Simulation summary

## hexagonal lanthanum(III) oxide in P-3m1, #164, Fe substituting for La (Fe_La), spin state with total moment 4 μB for defect charge -1 and 3 μB for defect charge -2
r2SCAN meta-GGA results
remark: it has rearranged away from the named sites; such energies were too low in their lab check
vertical optical transition energy for electron ionization at q = -2: 2.28 eV

## monoclinic HfO2 in P21/c, C on O's site next to La on Hf's site, charge +2, spin 1/2, on the O site with 3 Hf at a mean 2.08 Å, about C1 symmetry, nucleus: Hf with 7 O at 2.04 to 2.26 Å and 1 C at 2.47 Å, 2.47 Å from the atom with the most spin
r2SCAN on HSE06 geometries results
remark: the isotropic part lacks core polarization
isotropic hyperfine coupling constant of ¹⁷⁷Hf: -12.8 MHz
dipolar ¹⁷⁷Hf hyperfine coupling constant T (A∥ = a_iso + 2T): 1.69 MHz

## Ge(110), with one H on each top Ge atom, etch step (*Ge)(*GeH)2Ge• + Cl2(g) → (*Ge)(*GeH)2GeCl + Cl(g) (the dangling bond taking Cl from Cl2), 1.36 nm² cell
HSE06-D3(BJ)//r2SCAN+rVV10 results
remark: this method missed its lab check on barriers; no saddle was found; other bonds change too; semilocal DFT tends to lower or remove radicals' barriers; the barrier from the intact adsorbed state is unknown
overall activation barrier including desorption (largest uphill energy difference from any state to a later one): 1.48 eV

## amorphous 1:1:2 indium-gallium-zinc oxide, O atom (bonded to 2 In, 1 Ga and 1 Zn at 1.90 to 2.25 Å), defect-free, melt-quenched sample 7
HSE06 on r2SCAN geometries results
remark: such values missed their lab check; a learned potential made the glass
¹⁷O quadrupole coupling C_Q (eQV_zz/h): -2.11 MHz

## gaseous Cu(acac)(C2Me2), name: (acetylacetonato)(2-butyne)copper
G0W0@ωB97X-D3(BJ)//ωB97X-D3(BJ) results
remark: not checked against measurements
binding energy of occupied level 19, counted from the highest, with levels of like energy grouped: 15.3 eV
binding energy of occupied level 20, counted from the highest, with levels of like energy grouped: 15.7 eV
binding energy of occupied level 21, counted from the highest, with levels of like energy grouped: 15.9 eV
binding energy of occupied level 22, counted from the highest, with levels of like energy grouped: 16.5 eV
binding energy of occupied level 23, counted from the highest, with levels of like energy grouped: 17.1 eV
binding energy of occupied level 24, counted from the highest, with levels of like energy grouped: 18.8 eV

## H3PO4-promoted hydrolytic cleavage of the SiF2-NH bond (Si–N) in cyclic SiF2NH(SiH2NH) (a cluster model for silicon nitride) in water, 3 added explicit waters, c(etchant) = 1 mol/L, along the associative path
LC-ωPBE-D3(BJ)/SMD//B3LYP-D4 results
remark: this method missed its lab check; the change with temperature is unreliable; another path, with a much lower barrier, may be taken instead; ωB97M-V's Si-N barriers are far below those from measured etch rates
base-10 logarithm of the per-bond Eyring rate in s⁻¹ at 80 °C and an etchant concentration of 1 mol L⁻¹: 5.5
base-10 logarithm of the per-bond Eyring rate in s⁻¹ at 160 °C and an etchant concentration of 1 mol L⁻¹: 5.8

## Cu(111) (clean surface), N atom (bonded to 2 C and Zr, and to Cu of the surface; one of 2 alike) of intact adsorbed Zr(NEtMe)4, coverage 0.67 × 10¹⁴ cm⁻²
RPBE ΔSCF on r2SCAN+rVV10 geometries results
remark: its lab check passed, but had no case like this
N 1s BE (vs. EF, one-point calibration to experiment): 398.10 eV

## (100) surface of β-ZrF4 with one ZrF4 unit added, reaction Zr(N2H4)* + N2H4(g) → Zr(N2H4)2* at the added Zr atom (originally bonded to 6 F), periodic surface cell, 1.54 nm² in area
HSE06-D3(BJ)//r2SCAN+rVV10 results
remark: not checked against measurements; a state may be metastable
reaction energy of the ligand's uptake: -1.30 eV

## tetragonal titanium trialuminide in I4/mmm, #139, Ar at a vacancy trap on the Al sublattice, lowest-energy Al site, Ar coordinated by 4 Ti and 8 Al
PBEsol on rescaled r2SCAN geometries results
remark: not checked against measurements; the lowest interstitial has a host atom off its site, which may take a high barrier to reach; in the undisturbed crystal it would dissolve less, bind to vacancies much more strongly and perhaps move faster
binding energy of interstitial argon to the vacancy excluding ZPE (positive for attraction): 4.81 eV
trapping energy of interstitial argon at the vacancy (positive if trapping is favourable, including r2SCAN zero-point energy): 4.81 eV

## indium gallium oxide (amorphous, 1 In per 5 Ga), Ga atom (bonded to 5 O at 1.87 to 1.99 Å), defect-free, melt-quenched sample 6
r2SCAN meta-GGA results
remark: such values missed their lab check; a learned potential made the glass
⁷¹Ga quadrupole coupling C_Q (eQV_zz/h): -11.4 MHz
electric field gradient asymmetry parameter: 0.25

## wurtzite gallium(III) nitride, Mn–P defect pair (Mn_Ga–P_N), charge 0, spin 2, about C3v symmetry, nucleus: N with 3 Ga at 1.92 to 1.94 Å and 1 Mn at 1.99 Å, 1.99 Å from the atom with the most spin, mean of 3 alike
r2SCAN on HSE06 geometries results
quadrupolar coupling constant CQ for nitrogen-14: -1.12 MHz
spin density integrated over the atom's Voronoi cell: 0.066 electrons

## cubic tantalum mononitride(1 1 0) surface in Fm-3m, #225, 15.5 Å slab, a cut that shares one atomic plane's atoms between the two sides, with N outermost on one side and Ta on the other, reconstructed in a cell of 3.11 × 8.79 Å, on the side cut with Ta outermost, for the Ta atom 1.70 Å below the outermost atom
r2SCAN meta-GGA results
remark: in r2SCAN the structure is unstable, or nearly so, even before it's strained; may depend on the slab's thickness; r2SCAN probably overstates the clean faces' magnetism; the clean faces are a reconstruction, which may need heat to form; the slab may have begun to change phase, so it may depend on the thickness; the slab has begun to turn into another phase
Bader effective charge Q: 1.00 e
d_min(Ta-N): 2.04 Å

## alpha-Al2O3 in R-3c, Tc on Al's site, charge +3, spin 1/2, about C1 symmetry, nucleus: Al with 6 O at 1.81 to 2.08 Å, 3.61 Å from the atom with the most spin
PBEsol on HSE06 geometries results
²⁷Al quadrupolar coupling constant: 4.42 MHz
spin density integrated over the atom's Voronoi cell: 0.006 electrons

## beta-gallia, Fe–Sn defect pair (Fe_Ga–Sn_Ga), most stable geometry for each charge state
r2SCAN meta-GGA results
remark: the supercell may bias an open shell's anisotropy; not checked against measurements
strain derivative of the defect formation energy, dE_f/dε, for biaxial tension in the (001) plane, q = +1, EF at the VBM: -127 meV/%
strain derivative of the defect formation energy under uniaxial tension along [100], charge state +1, Fermi level at the VBM: -20 meV/%

## amorphous 1:4:1 indium-gallium-zinc oxide, Ga atom (bonded to 5 O; to 6 O without the defect; 3.35 Å from the defect) at interstitial H (charge -1; as a hydroxyl; nearest metals Ga at 2.4 Å, Ga at 2.5 Å, Ga at 2.6 Å, Ga at 3.0 Å and In at 3.1 Å)
r2SCAN meta-GGA results
remark: not checked against measurements; a learned potential made the glass; metals trap two of the electrons, and in HSE06 such forms are almost never as stable as charge +1; without the cell's charged background, about 0.2 eV higher per unit of positive charge; with the core hole its sign may differ
initial-state Ga 1s binding energy relative to the average for gallium in the defect-free film: 0.35 eV
initial-state ΔBE(Ga 1s) vs. the same atom without the defect: 0.36 eV

## acetic acid adsorbed on fluorinated rutile GeO2(110), with 5.6 terminal F and 5.6 bridging F per nm², coverage 0.93 per nm², reacted: split into C2H4OF (with F from the surface, unbound) and O (on Ge), 1 C-O bond opened
HSE06-D3//r2SCAN+rVV10 results
remark: not checked against measurements; depends on the slab's thickness; other products may be lower
reactive adsorption energy from the gas (negative if exothermic): -0.84 eV

## planar-constrained hexagonal h-GaN with 4.17% of the cations replaced by Ca and 4.17% by Sn, stress-free, Ga44Ca2Sn2N48 SQS supercell, one configuration
HSE06 on r2SCAN+rVV10 geometries results
remark: not checked against measurements
highest occupied level relative to that of the wurtzite phase, aligned at the anions: 0.48 eV
shift of the conduction band minimum from its wurtzite-phase value, referenced to the anions: 0.00 eV

## reaction of H3PO4 with GeH2(OH)–SeGeH3 (model compound for GeSe) that cleaves the Ge–Se linkage in aqueous solution, 1 M etchant, +3 explicit H2O, direct reaction, no adduct formed
PBE0-D3(BJ)/SMD//B3LYP-D4 results
remark: this method missed its lab check; no saddle was found, so a constrained structure stands in for it
free-energy barrier from the separated reactants for Ge–O bond formation and Ge–Se bond cleavage at 25 °C: 77.5 kJ mol⁻¹

## the transition state of the gas-phase abstraction Pt(CH3)2(cod) + Br → Pt(CH2)(CH3)(cod) + HBr, doublet path; cod: 1,5-cyclooctadiene
ωB97X-D3(BJ) results
unsigned imaginary frequency νi: 40 1/cm
Hirshfeld partial charge summed over the first reactant's atoms: 0.15 e
net unpaired spin population on the atoms from the first reactant: 0.97

## SiHCl2 adsorbed on Si-terminated tetragonal WSi2(112) precovered with 4.8 CH3 per nm², 1.24 nm² cell
RPBE//rev-vdW-DF2 results
remark: the same calculation in rev-vdW-DF2 missed its lab check on clean surfaces; the surface itself rearranges; the layer rearranges into a higher form than its reference, and a lower one may exist
E_f [HCl(g)/SiH4(g)/H2(g) reference]: -0.20 eV

## amorphous 3:2:1 indium-gallium-zinc oxide, In atom (bonded to 6 O at 2.08 to 2.53 Å), defect-free, melt-quenched sample 7
HSE06 on r2SCAN geometries results
remark: such values missed their lab check, which had only other elements; a learned potential made the glass
nuclear quadrupole interaction constant C_Q(¹¹⁵In): 241 MHz

## clean AlN(10-10) surface, C atom (in C4F3; bonded to F and C, and to N of the surface) of reacted hexafluorobutadiene (split into 3 × F (on Al) and C4F3 (on Al and N)), coverage 1.08 × 10¹⁴ cm⁻²
HSE06 ΔSCF on r2SCAN+rVV10 geometries results
remark: its lab check passed, but had no case like this; other products may be lower; less sure, as electrons probably drifted into a level that the hole pulls down
C 1s binding energy (referenced to the vacuum level of the adsorbate-free surface, calibrated to one measured line): 293.61 eV

## shorted metal-ferroelectric-metal structure of Pca2_1 Hf0.5Zr0.5O2(001) with O-terminated IrO2(100) as top and bottom electrodes, 8 cation planes thick, ordered alloy, rutile IrO2 strained to fit the film, abrupt single-domain model, polarization counted from cubic fluorite, with 1/2 O removed and 1/2 F added for each outermost cation at its top interface, polarized away from the top interface
TASK on r2SCAN+rVV10 geometries results
remark: not checked against measurements
electric field across the film thickness (negative when opposing the polarisation): -7.7 MV/cm

## the reaction Sc(Me-amd)Cp2* → Sc(CH3NC(CH3)NCH2)Cp2* + H* on Al/Sc-terminated Al3Sc(111) precovered with 6.9 CH3 per nm², 2.03 nm² cell, Me-amd: N,N'-dimethylacetamidinate
r2SCAN+rVV10//rev-vdW-DF2 results
remark: the same calculation in rev-vdW-DF2 missed its lab check on clean surfaces' barriers; it binds differently on the clean surface
transition-state energy relative to that on the clean surface, both referenced to the gas phase: 1.10 eV